{"formula": "vacancy-compensated Sc-doped HfO2 (monoclinic, P21/c) with 6.25% Sc on cation sites and 1.56% vacancies on O sites", "case": "epitaxially strained to the (111) plane of the polar phase at +3% biaxial strain, in its own lowest-energy orientation, single Hf30Sc2O63 SQS", "xc": "r²SCAN+rVV10", "mean Born effective charge of Sc [e]": 3.89, "mean Born effective charge of Hf [e]": 5.12, "mean Born effective charge of O [e]": -2.56}